Ca6ZnGa (space group #139), (100) facet, 7.8 Å film
functional: hybrid DFT (HSE06)
work function φ: 2.99 eV